When AuAgK2H6 (space group I4/mmm, #139) is calculated with HSE, the calculated direct band gap is 2.31 eV, the calculated energy gap including spin-orbit interaction is 2.30 eV and the calculated lowest direct bandgap including spin-orbit interaction is 2.35 eV. We ran HSE on MnMoO3(SeO3)·H2O (space group P-1, #2) and found that its calculated direct band gap is 2.75 eV. When AlI2Cl (space group Cm, #8) is calculated with HSE, the calculated direct band gap is 3.45 eV, the calculated energy gap including spin-orbit interaction is 3.31 eV and the calculated lowest direct bandgap including spin-orbit interaction is 3.35 eV. When W2Sr3O9 (space group C2/c, #15) is calculated with HSE, the calculated direct band gap is 4.32 eV, the calculated energy gap including spin-orbit interaction is 4.26 eV and the calculated lowest direct bandgap including spin-orbit interaction is 4.27 eV.